PBEsol+DMFT run on Ti2IrO5 (space group C2/m, #12) finished: maximum PM-phase persistent d-shell moment = 0.651 μB, maximum equal-time d-shell moment = 1.362 μB
PBEsol+DMFT run on PtNi5 (space group P-3m1, #164), (10-10) slab, 4.4 Å film finished: maximum PM-phase persistent d-shell moment = 0.811 μB, maximum equal-time d-shell moment = 1.055 μB, quasiparticle mass enhancement factor m*/m_b = 3.896